Calculated properties

| formula | space group | case | theory | result |
|---|---|---|---|---|
| B2 ruthenium monosilicide | - | +2.25% shear strain between [110] and [001] | SCAN | density of states within about 0.2 eV of the Fermi energy 0.095 states/eV per atom; E_strained − E_unstrained 2.577 meV/atom; shear component of the stress tensor 2.456 GPa |
| NiMo | Pmma, no. 51 | - | r2SCAN | formation energy 0.02 eV per atom |
| PbSrSeO6 | P312, no. 149 | on the lattice of SrPbTeO6 | SCAN0 | calculated min. direct gap 3.499 eV |
| Sn7STe6 | R-3m, no. 166 | on the lattice of Pb7STe6 | SG4 | calculated band gap 0.00 eV |